DFT results

| Formula | System | Theory | Remark | eff. coordination no., cation layer 1 from the surface, avg. of both faces | eff. coordination no., cation layer 2 from the surface, avg. of both faces | eff. coordination no., cation layer 3 from the surface, avg. of both faces |
|---|---|---|---|---|---|---|
| free-standing (001) slab of tetragonal (P42/nmc) ZrO2 with 6 cation layers | 2 adsorbed NH3 per face per 26 Å² surface unit cell, indices based on a 3.6 × 3.6 × 5.2 Å unit cell | r2SCAN+rVV10 | not checked against measurements; it may have no barrier to the lower form; only metastable | 5.3 | 5.6 | 6.1 |